{"compound": "KNbO2F2", "space_group": "Ama2, No. 40", "system": "(010) slab", "method": "DFT-r2SCAN", "ionization energy [eV]": 4.98}
{"compound": "Hg2ReO5", "space_group": "P-1, No. 2", "system": "(001) slab", "method": "DFT-r2SCAN", "ionization energy [eV]": 8.32}
{"compound": "ZnSiS3", "space_group": "C222_1, No. 20", "system": "(110) slab", "method": "r2SCAN+rVV10", "ionization energy [eV]": 6.62}
{"compound": "ZnBe2Te3", "space_group": "Cc, No. 9", "system": "(010) slab", "method": "DFT-r2SCAN", "ionization energy [eV]": 5.44}
{"compound": "tolovkite (IrSbS)", "space_group": "P213", "system": "(100) surface", "method": "r2SCAN+D4", "ionization energy [eV]": 5.10}
{"compound": "TlSn2Br5", "space_group": "P21/c", "system": "(010) surface", "method": "r2SCAN+rVV10", "ionization energy [eV]": 6.43}
{"compound": "ZnGaON", "space_group": "P3m1", "system": "(11-20) surface", "method": "DFT-r2SCAN", "ionization energy [eV]": 5.89}
{"compound": "Tl3AsS3", "space_group": "P2_13, No. 198", "system": "(100) slab", "method": "r2SCAN+rVV10", "ionization energy [eV]": 4.62}
{"compound": "NaLiMgSiS4", "space_group": "Pc, No. 7", "system": "(010) slab", "method": "r2SCAN+rVV10", "ionization energy [eV]": 6.19}
{"compound": "GaSbO4", "space_group": "I4_1md, No. 109", "system": "(100) slab", "method": "DFT-r2SCAN", "ionization energy [eV]": 8.04}
{"compound": "La4Hf3O12", "space_group": "R-3, No. 148", "system": "(0001) slab", "method": "DFT-r2SCAN", "ionization energy [eV]": 5.57}
{"compound": "CdTiO3", "space_group": "R3c, No. 161", "system": "(11-20) slab", "method": "DFT-r2SCAN", "ionization energy [eV]": 6.62}
{"compound": "stibnite (Sb2S3)", "system": "(100) slab", "method": "r2SCAN+rVV10", "ionization energy [eV]": 5.70}
{"compound": "Y4Zr3O12", "space_group": "C2/m", "system": "(11-2) surface", "method": "DFT-r2SCAN", "ionization energy [eV]": 6.16}
{"compound": "Sr2CeO4", "space_group": "Pnma, No. 62", "system": "(100) slab", "method": "DFT-r2SCAN", "ionization energy [eV]": 4.25}
{"compound": "PON", "space_group": "I2_12_12_1, No. 24", "system": "(100) slab", "method": "DFT-r2SCAN", "ionization energy [eV]": 8.71}